First-principles data

With r2SCAN+rVV10, we obtain for a rearranged configuration of a-InGaZnO4 with surface OH after HF adsorption at 5.2 molecules/nm² (cell area 1.16 nm²) (remark: a rebuilt layer, which a real surface needn't reach; one patch of a glass that a learned potential made) a vacuum potential energy step change from the unmodified surface, relative to the deep-slab potential of 0.82 eV.

With r2SCAN+rVV10 with HSE06 band edges, we obtain for C on Ge's site in Ge4Se3S (P-1) (an ordered alloy, on the 2i site with 3 Se neighbours at a mean 2.55 Å) (remark: such peaks were too low in GaN) an emission peak energy for radiative electron capture in charge state +1 of 0.48 eV.

Calculations on the reaction O-H* + HfCl4 → O-HfCl3* + HCl (first ligand exchange) on AlN (10-10) surface, OH:Al = 1:1 and H:N = 1:1 in the top layer, OH on Al and H on N (surface supercell of 0.93 nm²) with rev-vdW-DF2//r2SCAN+rVV10 (remark: r2SCAN+rVV10 missed its lab check on barriers; a lower path may exist) yield an activation barrier from the adsorbed state of 1.17 eV and a ΔE‡ measured from the infinitely separated reactants of -0.88 eV.

Calculations on the gas-phase reaction Hf(N(CH3)2)4 + cyclo[NHSiH2NHSiH2] → Hf(cyclo[NSiH2NHSiH2])(N(CH3)2)3 + HN(CH3)2 (second reactant: a molecular model of a silazane ring of two Si; surface modeled: silicon nitride) with transition-state theory with Eckart tunneling on PW6B95-D3(BJ)//ωB97X-D3(BJ) (remark: not checked against measurements; a structure keeps a stray imaginary mode; overstated, as the saddle lies below the reactants) yield a log10 rate constant (cm3 molecule-1 s-1, 100 °C, high-P limit) of -15.6, a log10 rate constant (cm3 molecule-1 s-1, 200 °C, high-P limit) of -15.6, a log10 rate constant (cm3 molecule-1 s-1, 300 °C, high-P limit) of -15.5 and a log10 rate constant (cm3 molecule-1 s-1, 400 °C, high-P limit) of -15.5.

Calculations on the H interstitial (H(i)) in monoclinic hafnium dioxide (spin-polarized, total moment 1 μB at charge state 0 and 0 μB at charge state -1) with DD-r2SCAN (remark: one charge is never the lowest (negative U); the host also self-traps holes; such barriers missed their lab check, and real ones can be far lower) yield a classical barrier for hole capture at charge state -1 (configuration-coordinate diagram) of 0.59 eV and a hole capture barrier from Marcus theory (initial charge state -1) of 0.21 eV.

With CCSD(T) with measured sublimation enthalpies, we obtain for the reaction MoF6(g) + 2 NH3(g) → Mo(s) + N2(g) + 6 HF(g) an enthalpy of reaction at 298 K of -0.09 eV.

Calculations on a Zn atom (bonded to 4 O; 3.99 Å from the defect) at an O vacancy holding one H (charge -1; as H on metal; the missing O was bonded to 3 In; nearest metals In at 1.9 Å, In at 2.0 Å, In at 2.4 Å, In at 2.7 Å and Zn at 4.0 Å) in a-In-Zn-O (cation ratio In:Zn = 5:1) with r2SCAN meta-GGA (remark: such values missed their lab check; a learned potential made the glass; the structure isn't a minimum in HSE06; it may ionize in a larger cell; metals trap two of the electrons, and in HSE06 such forms are almost never as stable as charge +1) yield an electric quadrupole interaction constant C_Q(⁶⁷Zn) of -18.6 MHz and a η_Q of 0.47.

With r2SCAN on r2SCAN+rVV10 geometries, we obtain for one NH3 molecule in SiO2 in a low-density amorphous state (at the migration bottleneck of one glass model, inside a ring with 8 Si and 8 O members, centred 2.74 Å from the nearest atom before gas insertion, tightest contact 2.21 Å from guest H to host O) (remark: not checked against measurements; the glass is a bond-switching model; the top is approximate, as no saddle converged) a percolation barrier for permeation through the glass, measured from the free gas of 0.03 eV and a diffusion barrier (highest point on the lowest-barrier path through the glass, relative to the lowest-energy site) of 0.52 eV.

With ωB97X-D3(BJ), we obtain for gaseous InCl2(NH2)⁺ (doublet, cation of: amidodichloroindium) a zero-point energy E_ZP of 0.706 eV, a min. harmonic vib. freq. of 87 cm^-1 and a largest harmonic wavenumber of 3538 cm^-1.

With r2SCAN+rVV10, we obtain for polar orthorhombic (Pca21) ZrO2 with Ti on 12.5% of the cation sites ((111) film at -2% biaxial strain, one quasi-random Zr28Ti4O64 cell) a volume per cation of 32.48 Å³, a mean anion polar displacement (fluorite reference) of 0.304 Å and a mean biaxial stress (tension positive) of -7.6 GPa.

Calculations on the first transition state in the aqueous cleavage of the Si-O bond of Si(OSiH3)2F-OSiH3 (a cluster model of SiO2) by two HF (3 further explicit waters, etchant at 1 mol/L, its parts already together, associative path; at this point: Si-F forms and H transfer) with B3LYP-D4/C-PCM yield an internuclear distance of the scissile Si–O bond to the leaving group of 1.633 Å, an imaginary frequency magnitude of 143 cm^-1, a silicon–fluorine separation along the forming bond of 2.202 Å and an attack angle relative to the bond to the leaving group of 81 degrees.

With r2SCAN on HSE06 geometries, we obtain for a vacant Si site complexed with a vacant C site (VSi–VC) in 4H-carborundum (4H polytype, charge -1, spin 1/2, on the quasi-cubic site of C and the quasi-cubic site of Si, about Cs symmetry, nucleus: C with 3 Si at 1.82 to 1.84 Å, with the most spin) a Voronoi spin population of the atom of 0.607 electrons.

With ωB97M-V/SMD//B3LYP-D4 with 12 explicit outer waters, we obtain for the aqueous [Cd(C2H3N3)(H2O)5]²⁺ ion (octahedral, singlet, ligand bound by 1 ring N, protonated at ring N; ligand, in any protonation state: 1,2,4-triazole) an intrinsic atomic orbital charge summed over the explicit outer waters of 0.54 e.

With r2SCAN+rVV10//rev-vdW-DF2, we obtain for the SiHI* → SiH* + I* step on ruthenium/silicon-terminated CsCl-type RuSi(110) (remark: not checked against measurements) an energy change of the surface reaction, each species adsorbed on its own of -0.30 eV.

With B3LYP-D4/C-PCM, we obtain for the first intermediate in the aqueous cleavage of the Al-N bond of Al(OH)2(H2O)-NHAl(OH)2(H2O) (a cluster model of AlN) by HF2⁻ with NH4⁺ (3 further explicit waters, etchant at 1 mol/L, its parts already together, a path on which the metal first binds the new group; at this point: with the bond whole and a new group other than water on the metal) an internuclear distance of the scissile Al–N bond to the leaving group of 1.929 Å, an Al-F bond length (entering group) of 1.810 Å and an angle θ between the newly formed bond and the bond to the leaving group (LG) of 93 degrees.

With ωB97M-V/C-PCM//B3LYP-D4, we obtain for Si-H bond cleavage in Si(GeH3)(SiH3)2-H (SiGe cluster model) by aqueous HF (explicit solvation by 3 further H2O, 1 mol dm⁻³ etchant, by an associative mechanism) (remark: this method missed its lab check) a Gibbs free energy of activation ΔG‡ at 25 °C for the greatest climb from the reactants or any previously reached minimum of 103.1 kJ mol⁻¹ and a base-10 logarithm of the per-bond Eyring rate in s⁻¹ at 25 °C and an etchant concentration of 1 mol L⁻¹ of -5.3.

Calculations on a C atom (in C6H18N3Ti; bonded to 3 H and N; one of 6 alike) of the adsorbed product of the step N-H* + Ti(NMe2)4 → N-Ti(NMe2)3* + HNMe2 on NH2- and NH-covered beta-phase Si3N4(0001) (6.0 and 6.0 per nm², respectively) (0.67 nm⁻² coverage) with r2SCAN+rVV10 (remark: the product may have lower forms) yield a smallest bonded C–H distance of 1.09 Å, a d_max(C–H) of 1.10 Å, a C-N bond distance of 1.45 Å and a height along the surface normal, measured from the adsorbate-free slab's topmost heavy atom of 3.2 Å.

With rev-vdW-DF2//r2SCAN+rVV10, we obtain for the removal of one surface atom as TiCl4(g) on TiN(111), with a full layer of O in the places of the next N, after adsorbing 6.5 Cl per nm² (cell area 0.93 nm²) (remark: not checked against measurements; a rebuilt layer, which a real surface needn't reach; an upper bound) an E_removal (easiest site found, any ligands from the surface) of 1.11 eV.

With RPBE, we obtain for a single Cu adatom on Co(0001) with Mg in a quarter of its top layer (remark: not checked against measurements; the added element's arrangement is assumed) an E_d (hopping, easiest direction) of 0.549 eV.

With PBE0-D3(BJ)//ωB97X-D3(BJ), we obtain for an intermediate of the gas-phase oxidative addition Co(CO)3 + H2 → CoH2(CO)3 (doublet, with both the old and the new bonds) (remark: not checked against measurements) a ΔH(298 K) relative to separated reactants of -33.6 kJ mol⁻¹.

With r2SCAN meta-GGA, we obtain for N on O's site in monoclinic ZrO2 (P21/c) (charge -1, on the O site with 4 Zr at 2.15 to 2.27 Å, atom: O with 3 Zr at 2.05 to 2.14 Å, 4.3 Å from the defect) a ground-state partial charge on oxygen from Bader analysis of -1.31 e and a shift in the QTAIM atomic charge of O from its value in the defect-free crystal of -0.01 e.

Calculations on a Ga atom (bonded to 4 O; 2.54 Å from the defect) at interstitial H (charge +1; as a hydroxyl; nearest metals Ga at 2.3 Å, Zn at 2.5 Å, Ga at 2.5 Å, Ga at 2.5 Å and Zn at 2.8 Å) in amorphous In-Ga-Zn-O (In:Ga:Zn = 1:4:1) with LAK on r2SCAN geometries (remark: such values missed their lab check; a learned potential made the glass) yield a quadrupole interaction constant C_Q of the ⁷¹Ga nucleus of 16.2 MHz.

Calculations on polar orthorhombic (Pca21) ZrO2 with Mn on 3.12% of the cation sites and compensating vacancies on 1.56% of the O sites (stress-free, one quasi-random Zr31MnO63 cell) with HSE06 on r2SCAN+rVV10 geometries (remark: not checked against measurements) yield a computed VBM–CBM gap (counting any defect levels) of 3.55 eV.

With ωB97M-V//r2SCAN+rVV10, we obtain for the etch step *Ti + *OH + HF(g) → *Ti-F + H2O(g) (HF turning OH into H2O; once the site has reacted with 1 HF) on clean anatase TiO2(101) (cell area 1.16 nm²) (remark: not checked against measurements; the barrier may be largely the molecule's release from another site) an intrinsic activation energy (relative to the adsorbed reactant) of 0.42 eV, a relative energy of the transition state, with the separated reactants as zero of -0.32 eV and a reverse reaction barrier with the products still adsorbed of 0.59 eV.